Formula	Case	Theory	Quadrupole coupling constant of ⁶⁷Zn [MHz]	Voronoi spin population of the atom [electrons]
zincite (zinc oxide)	Co on the Zn site (CoZn), charge 0, spin 3/2, about C3v symmetry, nucleus: Zn with 4 O at 1.97 to 1.98 Å, 3.21 Å from the atom with the most spin, mean of 3 alike	DD-PBE0 on HSE06 geometries	2.05	0.002